According to PBEsol, the (10-10) surface of Sc2InN3 [P-3m1] (8.4 Å film) has an electron affinity of 3.45 eV.
At the PBEsol level, Si3GeSn2 [I-4m2] shows a lowest optical phonon at the zone centre (negative if imaginary) of 61.84 cm⁻¹.